First-principles data

Within r2SCAN+rVV10, the reaction Si2H6(g) + H* → Si2H5* + H2(g) (exchange with a surface group; the molecule's Si atom gives one of its own H atoms to the leaving group, and takes the surface's) at a surface Si atom that is rebonded to a step on Si(001)-(2×1)-H surface with SB steps (rebonded) (surface supercell of 4.73 nm²) is found to have a length of the new Si-Si bond in the product of 2.35 Å and a length of the new Si-H bond in the product of 1.49 Å.